{"formula": "ruthenium", "sg": "P63/mmc", "case": "Cu-Cl complex (substitutional Cu and off-center substitutional Cl on two Ru sites), separated by 2.73 Å, their lattice sites by 2.65 Å, 2 host atoms adjacent to both, 4 Ru around Cl, 96-site supercell", "xc": "r2SCAN", "remark": "this method missed its lab check on indium's pairs in Cu and Ag; may include binding to the vacancy beside Cl", "pair binding energy (positive when binding is favorable) [eV]": 0.395}
{"formula": "Mo", "sg": "Im-3m", "case": "C-H pair (interstitial C and interstitial H), 108-site supercell, 3.92 Å apart, sharing 1 host neighbour, C beside 6 Mo, H beside 4 Mo", "xc": "PBEsol on rescaled r2SCAN geometries", "remark": "not checked against measurements; the interaction reaches far, so further shells and periodic images may matter", "pair binding energy (positive when binding is favorable) [eV]": 0.102}
{"formula": "nickel monosilicide", "sg": "Pnma", "case": "Pt-O complex (substitutional Pt and off-center substitutional O on two Ni sites), MnP-type lattice, 96-site supercell, 2.84 Å apart on sites 2.65 Å apart, with 1 host neighbour(s) in common, O next to 3 Si", "xc": "r2SCAN", "remark": "not checked against measurements; may include binding to the vacancy beside O; the interaction reaches far, so further shells and periodic images may matter", "pair binding energy (positive when binding is favorable) [eV]": 0.099}
{"formula": "copper", "sg": "Fm-3m", "case": "complex of two tungsten atoms replacing two copper atoms, supercell of 108 sites, pair distance 3.64 Å, ideal sites 3.57 Å apart, 4 shared host neighbours", "xc": "r2SCAN", "remark": "this method missed its lab check on indium's pairs in Cu and Ag; the interaction reaches far, so further shells and periodic images may matter", "pair binding energy (positive when binding is favorable) [eV]": 0.123}